Simulation summary

| Crystal | System | Theory | Remark | Result |
|---|---|---|---|---|
| amorphous SiO$_{2}$ with a surface OH concentration of 4.1 × 10¹⁴ cm⁻² | etch step (*O)3SiF + FNO(g) → (*O)2SiF2 + *ONO (FNO breaking the Si-O back bond), fourfold-coordinated Si, initially 1.58 Å from F and 1.60/1.61/1.63 Å from its O neighbors, 1.60 Å bond dissociates, 1.45 nm² simulation cell | HSE06-D3(BJ)//r2SCAN+rVV10 with a ωB97M-V cluster correction | not checked against measurements; one patch of a glass that a learned potential made; one site of one small amorphous model; the reference surface relaxed to a lower form; the surface is metastable, as it has a lower form | binding energy of the reactant to the surface (negative if bound) -0.38 eV; reaction energy ΔE$_{r}$ (product relative to isolated reactants) 0.10 eV |
| bare zinc-blende ZnS(110) | etch step HBr(g) → Br (on 1 Zn) + H (on 1 S) (HBr splitting its H-Br bond, starting over Zn and S), 1.22 nm² supercell | RPBE//r2SCAN+rVV10 | not checked against measurements | initial-state adsorption energy E$_{ads}$ (negative values indicate binding) 0.05 eV; ΔE from the separated reactants to the product -0.12 eV |